Simulation summary

With HSE, we obtain for Ag2ClF (space group Cmce) a theoretical least direct gap of 2.30 eV and a theoretical band gap with spin-orbit coupling of 2.22 eV.
With r²SCAN, we obtain for Zn6TiMg2 (space group P6/mmm) a nearest neighbours (Zn–Zn) of 2.48 Å, a nearest neighbours (Ti–Zn) of 2.88 Å and a nearest neighbours (Mg–Zn) of 2.91 Å.
With r²SCAN, we obtain for Al2Au9Sr (space group I41/amd) a nearest neighbours (Au–Al) of 2.71 Å and a nearest neighbours (Sr–Au) of 3.44 Å.
With r²SCAN, we obtain for Ba3CaPt2O9 (space group P-3m1) a sizes of spin moments (with spin-orbit coupling, Pt) of 0.00 μB, a sizes of spin moments (with spin-orbit coupling, O) of 0.00 μB and a net spin moment (with spin-orbit coupling) of 0.00 μB per formula unit.
Calculations on TlMgInBr6 (space group P312) with r2SCAN+rVV10 shifted to the HSE06 gap yield a refractive index at long wavelengths of 1.95, an electronic permittivity of 3.80, a refractive index at 589 nm of 2.02, a birefringence at long wavelengths of 0.003, a birefringence at 589 nm of 0.004 and a Abbe number of 18.
With r²SCAN, we obtain for RhNdGe2 (space group Cmcm) a colour CIELAB (L*) of 74, a colour CIELAB (a*) of 2, a colour CIELAB (b*) of 9 and a colour CIELAB (C*) of 9.
With r²SCAN, we obtain for Pt3FeY2Ge4 (space group P-4m2) an electrons per atom (filled shells, Y 4d) of 2.0, a band centre from the Fermi level (filled shells, Y 4d) of -2.78 eV, an electrons per atom (filled shells, Fe 3d) of 6.7, a band centre from the Fermi level (filled shells, Fe 3d) of -2.81 eV, an electrons per atom (filled shells, Pt 5d) of 9.0 and a band centre from the Fermi level (filled shells, Pt 5d) of -4.17 eV.
With r²SCAN, we obtain for Pt3Ca2As (space group R-3m) an electrons per atom (filled shells, Pt 5d) of 9.1, a band centre from the Fermi level (filled shells, Pt 5d) of -3.47 eV, an electrons per atom (filled shells, As 4s) of 1.7, a band centre from the Fermi level (filled shells, As 4s) of -11.83 eV, an electrons per atom (filled shells, As 4p) of 3.8 and a band centre from the Fermi level (filled shells, As 4p) of -4.66 eV.